Calculated properties

formula; system; theory; remark; result
amorphous InGaO_x (In/Ga = 2/1); "O atom (bonded to 2 In and 1 Ga; 2.45 Å from the defect) (the higher in coupling of 2 such) at interstitial H (charge -1; as H on metal; nearest metals Ga at 1.6 Å, In at 2.1 Å, Ga at 3.0 Å, Ga at 3.1 Å and Ga at 3.4 Å)"; LAK on r2SCAN geometries; "such values missed their lab check; a learned potential made the glass; usually not the lowest form at this charge"; electric quadrupole coupling constant C_Q of the O-17 nucleus 5.10 MHz
reaction Ti(N(CH3)2)3(Cp)* → Ti(CH3NCH2)(N(CH3)2)2(Cp)* + H* on Si/Ti-terminated C54-TiSi2(131) (axes a < b < c); -; harmonic transition-state theory on optB88-vdW//rev-vdW-DF2; "the same calculation in rev-vdW-DF2 missed its lab check on barriers; a bond is so stretched that an adsorbate may be little more than its pieces; the barrier may be too low, as DFT didn't follow the whole path"; log10 of the backward rate constant in site⁻¹ s⁻¹ at 300 °C and unit coverages 2.1